## m-hafnia, vacancy–W complex (VO–WHf), O sublattice position coordinated by 4 Hf atoms, mean separation 2.20 Å, total spin magnetization 1 μB (charge state +1), 2 μB (charge state 0)
HISS results
remark: the host also self-traps holes; such values missed their lab check
classical (Franck-Condon) emission energy for radiative hole capture at charge 0: 3.35 eV
optical ionization energy (vertical) for hole detrapping from charge +1: 5.15 eV